First-principles data

Compound  Space group  Functional  Result
Nb12In3Ga  Pmmm  DFT (r2SCAN)  ρλ figure of merit along the worst transport axis 12.8 ×10⁻¹⁶ Ω m²
ZnF3  R-3c  DFT (r2SCAN)  ρλ figure of merit along the worst transport axis 47.1 ×10⁻¹⁶ Ω m²; spin polarization of the current -100 %
Y2Ru5B4  Fmmm  DFT (r2SCAN)  ρλ figure of merit along the worst transport axis 18.8 ×10⁻¹⁶ Ω m²
Cu4Au3  Immm  DFT (r2SCAN)  ρλ figure of merit along the worst transport axis 10.3 ×10⁻¹⁶ Ω m²